Compound	Symmetry	Case	Functional	Remark	Emission bandwidth at 300 K for hole capture by a center of charge +3 [eV]
Ba1 O9 Ti4	No. 59	Ti self-interstitial	hybrid DFT (HSE06)	further charges may be stable	0.69